Crystal  Symmetry  Functional  Result
CrTl2KBr6  R-3  r²SCAN+U+rVV10  electron density of states mass 2.4 m_e; effective density of conduction states at 300 K 9.6e+19 per cm³; distance to the next conduction band of its spin 0.12 eV; distance to the conduction bottom of the other spin 1.49 eV; hole mass 1.6 m_e; hole density of states mass 0.98 m_e
AlGaCu2Se4  I-42m  r²SCAN  electron density of states mass 0.13 m_e; effective density of conduction states at 300 K 1.1e+18 per cm³; distance to the next conduction band 1.24 eV; hole mass 0.73 m_e; hole density of states mass 1.5 m_e; effective density of valence states at 300 K 4.6e+19 per cm³
NiSnS2O8  C2/m  r²SCAN+U  electron density of states mass 14 m_e; effective density of conduction states at 300 K 1.3e+21 per cm³; distance to the next conduction band of its spin 0.02 eV; hole mass 3.2 m_e; hole density of states mass 5.7 m_e; effective density of valence states at 300 K 3.4e+20 per cm³
FrCaBr3  Pm-3m  r²SCAN+rVV10  electron density of states mass 0.32 m_e; effective density of conduction states at 300 K 4.4e+18 per cm³; distance to the next conduction band 0.21 eV; hole mass 1.9 m_e; hole density of states mass 7.3 m_e; effective density of valence states at 300 K 4.9e+20 per cm³